Computed values

r2SCAN+rVV10//rev-vdW-DF2 gives the elementary step CH3CH2I* ⟶ C2H5* + I* on a Ru(0001) surface precovered with 2,4-dimethylpentadienyl (C7H11) at 1.3 nm⁻² (1.59 nm² cell, dmpd: 2,4-dimethylpentadienyl) (remark: the same calculation in rev-vdW-DF2 missed its lab check on clean surfaces' barriers; the clean surface's cell may differ in width; further bonds break past the saddle) a transition-state energy relative to that on the clean surface, both referenced to the gas phase of 0.26 eV.

r2SCAN+rVV10//rev-vdW-DF2 gives CH3OH(ads) → CH2OH(ads) + H(ads) on acetylacetonate-covered Mo(321) (1.8 ligands/nm²) (1.67 nm² cell, acac: acetylacetonate) (remark: the same calculation in rev-vdW-DF2 missed its lab check on clean surfaces' barriers; the layer has a lower arrangement that the search missed; the clean surface's cell may differ in width) a transition-state energy relative to that on the clean surface, both referenced to the gas phase of 0.01 eV.